First-principles data

- rhombohedral HfPtGa₆ intermetallic in R3̄m, #166, neutral platinum monovacancy, 32-atom cell, from the pure elements: DFT (r2SCAN) formation energy 2.2 eV
- trigonal Pt₅S₄Se₆ in P3m1, #156: HSE06+D3(BJ) (remark: doubtful: it relaxed to a cell whose proportions differ from the given one's by over 8%) formation energy -0.5 eV/atom
- orthorhombic Al₄AsP₂Sb in Amm2, #38: HSEsol theoretical widest gap near the Fermi level 1.008 eV, theoretical gap between filled and empty levels 1.008 eV
- monoclinic Ag₂BeSe₂SiTe₂ in C2, #5: DFT (LDA) volume 24 Å³/atom